[r2SCAN ΔSCF on r2SCAN+rVV10 geometries] (-111)-oriented monoclinic ZrO2 after surface hydroxylation (4.5 × 10¹⁴ OH/cm² in bridging sites), surface Zr atom (bonded to 7 O, and to O of the adsorbate; 1.7 Å below the adsorbate-free surface's top heavy atom) beside adsorbed atomic O, coverage 0.75 × 10¹⁴ cm⁻² (remark: its lab check passed, but had no case like this; a bond of the surface opens; less sure for a transition metal in a compound): Zr 3d5/2 CLS relative to the substrate component = 0.18 eV, ΔBE_initial(Zr 3d5/2) vs. substrate peak = 0.12 eV, final-state (screening) contribution to the Zr 3d5/2 binding energy shift from the substrate line = 0.06 eV